* Ni₂Co₂Cr (C2/m, #12): rVV10 (remark: doubtful: it includes the strain energy of another functional's geometry) energy relative to the composition-weighted average of CrCo₄ and CrNi₄ in their I4/m forms 8.099 meV/atom